LDA run on ErCd (Pm3̄m) finished: density of states within about 0.2 eV of the Fermi energy = 5.352 states/eV per atom, mean Fermi speed = 0.678 10⁵ m/s, spin polarization near E_F = -88.94 %, maximum local spin moment = 2.338 μB
GGA-PBEsol run on RuTeSe (Pmn2₁) finished: crystal density = 8.420 g/cm³, nearest-neighbor distance averaged over all atoms = 2.500 Å, length of lattice vector a = 3.893 Å, cell length b = 6.163 Å, lattice parameter c = 5.057 Å, mean bond length between the Ru site and its 6 nearest neighbours = 2.542 Å
PBE0 run on BaSnHf2O6 (P4/mmm) finished: computed energy gap = 5.0 eV
PET-OMAD-S (machine-learned potential) run on Nb₂WMo₂ (R3̄m), -3% biaxial strain in the (0001) plane finished: V/N = 16 Å3/atom